DFT results

HSE06 ΔSCF on r2SCAN+rVV10 geometries predicts that a C atom (in C8H12Ir; bonded to 2 H and 2 C; one of 4 alike) of the adsorbed product of the step O-H* + Ir(EtCp)(cod) → O-Ir(cod)* + EtCpH (cod = 1,5-cyclooctadiene) on SiO$_{2}$(101) (α-cristobalite, single SiOH: 4.9 nm⁻²) (surface coverage 0.61 nm⁻²) (remark: its lab check passed, but had no case like this; the product may have lower forms) has an E$_{B}$(C 1s) (adsorbate-free surface E$_{vac}$ = 0, calibrated to one experimental line) of 290.24 eV.